the dissociative attachment of a free electron to CCl2Br (gas phase, products CClBr⁻ and Cl) was studied in ωB97M-V//ωB97X-D3(BJ) (remark: not checked against measurements), where its thermochemical threshold Eth(0 K) equals 1.19 eV.
The step (edge ∥ [011]) on the (100) surface (Al termination) of NiAl (nickel monoaluminide) (Pm-3m) (unreconstructed, one layer high, from the vicinal (6 -1 1) surface with terraces 12.2 Å wide, lowest-energy edge termination in PBEsol at midway chemical potentials, whose least coordinated atom is Al with 7 neighbours, with 1 fewer Al atom per period than the crystal and its terraces would have) was studied in RPBE on rescaled PBEsol geometries (remark: the same calculation in r2SCAN+rVV10 missed its lab check), where its E_step per period (μ halfway between the pure-element limits) equals 135 meV, its step energy per unit length at chemical potentials midway between the pure-element limits equals 32.7 meV/Å, its formation energy per step period at the chemical potential of elemental nickel equals -509 meV and its formation energy per step period at the chemical potential of elemental aluminum equals 779 meV.
The reaction Mo(cht)(CO)3 → Mo(cht)(CO)2* + CO (Mo(cht)(CO)3 = tricarbonyl(cycloheptatriene)molybdenum) on amorphous Si3N4 surface with 4.3 NH2 nm⁻² and 4.3 NH nm⁻² (1.16 nm² cell, gas at 10 Pa) was studied in transition-state theory on HSE06-D3(BJ)//r²SCAN+rVV10 (remark: r2SCAN+rVV10 missed its lab check on sticking probabilities; its edge-sharing tetrahedra may be unusually reactive; one patch of a glass that a learned potential made; the slab has a lower form), where its log10(net TOF / s⁻¹) at 150 °C, without competing reactions equals -8.3, its log10(net TOF / s⁻¹) at 250 °C, without competing reactions equals -7.1, its log10(net TOF / s⁻¹) at 350 °C, without competing reactions equals -6.2 and its log10(net TOF / s⁻¹) at 450 °C, without competing reactions equals -5.5.
Within r²SCAN+rVV10, a free-standing (111) film of 5 cation layers cut from polar orthorhombic (Pca21) HfO2 (polar axis c, 1×2 cell, with 3 × (OH⁻ added on the positive face and H⁺ added on the negative face) per 90 Å² cell) (remark: not checked against measurements) is found to have an effective coordination number CN_eff for cation plane 1, starting from the surface with positive polarization charge of 5.9, an effective coordination number CN_eff for cation plane 2, starting from the surface with positive polarization charge of 7.0, an effective coordination number CN_eff for cation plane 3, starting from the surface with positive polarization charge of 6.8, an effective coordination number CN_eff for cation plane 4, starting from the surface with positive polarization charge of 6.7 and an effective coordination number CN_eff for cation plane 5, starting from the surface with positive polarization charge of 5.9.
An In atom (bonded to 6 O at 2.08 to 2.47 Å) in amorphous In-Ga-Zn oxide (In:Ga:Zn = 2:2:1) (defect-free, quenched sample 1) was studied in HSE06 on r²SCAN geometries (remark: such values missed their lab check, which had only other elements; a learned potential made the glass), where its QCC C_Q for In-115 equals -189 MHz.
The etch step H2O2(g) → H2O (near the surface, with no covalent bond to it) + O (on its neighbour Si and the site's own Si), with the surface's Si-Si (the named bond) parted (the first reaction of H2O2 near the Si-Si back bond of (*Si)2Si(OH)2; once the site has reacted with 1 H2O) on Si(111) with a full layer of H, one on each top Si atom (1.15 nm² cell) was studied in transition-state theory on HSE06-D3(BJ)//r²SCAN+rVV10 with a ωB97M-V cluster correction (remark: r2SCAN+rVV10 missed its lab check on barriers; another bond may react more easily), where its log10 of the reaction rate per free site (s⁻¹) from the gas at 1 Torr and 25 °C equals -9.2, its log10 of the reaction rate per free site (s⁻¹) from the gas at 1 Torr and 250 °C equals -4.8, its log10 of the reaction rate per free site (s⁻¹) from the gas at 1 Torr and 600 °C equals -2.3, its log10 of the rate constant (s⁻¹) from the adsorbed state at 25 °C equals -5.5, its log10 of the rate constant (s⁻¹) from the adsorbed state at 250 °C equals 1.9 and its log10 of the rate constant (s⁻¹) from the adsorbed state at 600 °C equals 5.8.
Within a mean-field microkinetic model on rev-vdW-DF2 (worse than guessing on published processes), plasma-free, thermal ALD of MnP-type RhSi on its own Si-terminated (011) face (indexed with b < a < c), dosing [RhCl(CO)2]2 before SiH4 (doses: 10 Pa for 2 s then 100 Pa for 10 s, with 5 s purges) (remark: this model missed its lab check; growth from the precursor alone may be false; the model has no sink for the precursor's carbon, so any that stays limits growth; some by-products' volatility is assumed; saturation is unsure, as dense layers rebuild the surface; unlimited, CVD-like growth from an endless supply of gas; the amount may depend on the film's assumed reach) is found to have a net Rh deposition per ALD cycle at 400 °C of 46 atoms/nm² and a net Si deposition per ALD cycle at 400 °C of 62 atoms/nm².
Within ωB97M-V/SMD//B3LYP-D4 with 12 explicit outer waters, [Ru(NO3)2(H2O)4]⁺ in aqueous solution (octahedral, doublet, ligand bound by 2 O; ligand, in any protonation state: nitrate) is found to have a total IAO charge on the outer water molecules of 0.55 e.